DFT results

Calculations on V₂Nb₅ [No. 139] ((001) biaxial strain, ε = -2.4%) with r²SCAN yield an atomic volume of 16.3 A^3/atom.
With optPBE-vdW, we obtain for InSbSe₂ [No. 123] an atomic volume of 27.2 A^3/atom.
Calculations on UCu2P2O10 [C2/m] with HISS yield an atomic volume of 13.1 A^3/atom.
With PBEsol, we obtain for Zr₄N [No. 64] an atomic volume of 18.8 A^3/atom.